DFT results

Sc4SnGeO4 (Cmmm, orthorhombic) was studied in WC, where its density of states within about 0.4 eV of the Fermi energy equals 0.204 states/eV per atom.

Within DFT-PBEsol, Co substituting for Pt (12-fold site) in CaPt7Bi2P2 (I4/mmm) (1 in 14) is found to have a density of states within about 0.4 eV of the Fermi energy of 0.534 states/eV per atom, a spin polarisation in the vicinity of the Fermi level of -33.86 %, a total magnetization of the cell of 1.146 μ_B and a largest atomic spin magnetic moment of 1.323 μ_B.